Within RPBE, a Si dangling bond (backed by two Si and one O) near the interface of SiO2 on Si0.75Ge0.25(001) strained to Si (0.7 Å into the Si0.75Ge0.25 from interface 2, total charge 0, reaction: Si-H + H′2 → Si-H′ + HH′) (remark: one path at one site in one model; the products have a lower arrangement; the same calculation in HSE06 missed its lab check) is found to have a product-state energy referenced to the isolated neutral passivated defect and gaseous H<sub>2</sub> of 1.11 eV.